Calculated properties

With PBEsol ΔSCF on r2SCAN geometries, we obtain for the point defect $\mathrm{Ir_{i}}$ in α-Al$_2$O$_3$ [#167] (charge +3, atom: Ir with 6 O at 1.98 to 2.08 Å and 2 Al at 2.26 to 2.56 Å, part of the defect) (remark: such values missed their lab check, which had only other elements; metastable, as the same atoms form a lower defect; the frozen core may make Ir's shifts too large) an Ir 4f XPS chemical shift vs. Ir on the Al site (q = 0) of 1.87 eV.